First-principles data

compound	space group	method	formation energy [eV/atom]
Fe3Al2	Fdd2	DFT-r2SCAN	-0.15